Formula	Space group	System	Theory	Remark	ΔE_sub [eV]
InGaScSb3	I4mm	Cd_{In} center, 1 out of 5	PBE	-	0.15
cobalt triphosphide skutterudite	-	Cu_{Co} center, 1 out of 8	revPBE	doubtful: it includes the strain energy of another functional's geometry	2.83
silica	P1	Ga_{Si} center (site 2 of 4), 1 out of 8	PBE	doubtful: it includes the strain energy of another functional's geometry	5.15
epsilon-GaTe	P-6m2	Zn substituting for Ga (site 1 of 2), 1 in 16	PBE+D3(BJ)	-	0.31
SiTiN2	R-3m	Mn_{Ti} center, 1 out of 7	PET-OMat-S (machine-learned potential)	-	2.09
diamond-cubic Ge	Fd-3m	P substituting for Ge, 1 in 54	SevenNet-0 (machine-learned potential)	-	-0.01
wurtzite cadmium sulphide	P63mc	Br_{S} center, (0001)-oriented, in-plane biaxial strain of +0.75%, 1 of 18 sites doped	MACE-MPA-0 (machine-learned potential)	-	-0.05
MgZnO2	I212121	Al_{Zn} center, (100)-oriented, in-plane biaxial strain of -1%, 1 of 8 sites doped	r²SCAN+D3(BJ)	doubtful: it includes the strain energy of another functional's geometry	-2.21
anti-NiAs-type rhodium monoboride	-	C_{B} center, 1 out of 16	PBE	doubtful: it includes the strain energy of another functional's geometry	2.64
sphalerite-type cadmium selenide	-	Cl_{Se} center, 1 out of 16	PBEsol	-	0.27
Al4P3As	R3m	In_{Al} center (site 3 of 4), 1 out of 16	PBE+D3(BJ)	doubtful: it includes the strain energy of another functional's geometry	0.88
SnGeSi	P3m1	P_{Si} center (site 2 of 4), 1 out of 12	PBEsol	doubtful	0.24